Calculated properties

formula & symmetry & system & method & activation energy for Cl vacancy hopping (machine-learned force field) [eV] & 3D percolation barrier for chlorine vacancy hopping, computed with a machine-learning force field (MLFF) [eV] \\
\hline
Ca$_2$Cl$_6$Sr & Immm, orthorhombic & ion: Cl, by: vacancy & the learned potential PET-MAD (on structures that it relaxed and DFT didn't) & 0.10 & 0.21 \\